Simulation summary

rhombohedral BaBiO3 (R-3), Cl on O's site, in the growth that favours it most
functional: r2SCAN with HSE06 band edges
remark: further charges may be stable
formation energy with Fermi level at valence band top (charge +1): 2.09 eV

Co1.5Rh0.5MnSn (Fm-3m, #225), random alloy
functional: r2SCAN
volume: 14 Å³/atom

A-site-ordered perovskite CaCu3O12Ru4, (211) face, O-terminated, with CaRu (out of CaCuRu2), O, O and O beneath and, on the other side, O-terminated, with CuRu (out of CaCuRu2) and O beneath
functional: r2SCAN
mean surface energy: 1.52 J/m²
mean tensile surface stress averaged over directions: 1.0 N/m

CoGeHf (Pnma, #62), (001) face, Co-terminated, with Ge beneath
functional: r2SCAN
tensile surface stress averaged over directions: 2.6 N/m